Computed values

[LDA] potassium cyanide (Cc, monoclinic), (010) slab, 8.7 Å film: calculated band gap = 5.14 eV